crystal	case	method	remark	result
a 5-atom Al cluster on β-Si3N4(10-10) with 4.5 NH2 and 4.5 NH per nm²	lowest heaped or upright form	r2SCAN+rVV10	-	shortest Al-Al bond length in the cluster 2.51 Å; shortest bond length to surface N 2.00 Å; net spin magnetisation of the cluster by Hirshfeld partitioning 1.0 μB; energy to detach the cluster from the support with its shape held frozen (positive if bound) 3.33 eV
a 6-atom Al cluster on monolayer 1T-SnS2	lowest flat-lying form	r2SCAN+rVV10	the flat form isn't level	shortest Al-Al bond length in the cluster 2.54 Å; shortest bond length to surface S 2.32 Å; net spin magnetisation of the cluster by Hirshfeld partitioning 0.0 μB; energy to detach the cluster from the support with its shape held frozen (positive if bound) 7.15 eV